Within LAK on r2SCAN geometries, AlSb (F-43m) with O replacing 3.12% of the Sb atoms (5.4×10²⁰ cm⁻³) (neutral dopant superlattice, lattice fixed at the undoped r2SCAN+rVV10 value, 3m site, without SOC) (remark: not checked against measurements) is found to have a share of the conduction band edge on O of 0.3 % and a spin splitting of the conduction band edge (minority minus majority) of 0.020 eV.
AlSb:O (F-43m, [O] = 1.1×10²¹ cm⁻³, 6.25% of the Sb sublattice) (neutral dopant superlattice, lattice fixed at the undoped r2SCAN+rVV10 value, 3m site, without SOC) was studied in TASK on r2SCAN geometries (remark: not checked against measurements), where its share of the conduction band edge on O equals 0.7 % and its spin splitting of the conduction band edge (minority minus majority) equals 0.102 eV.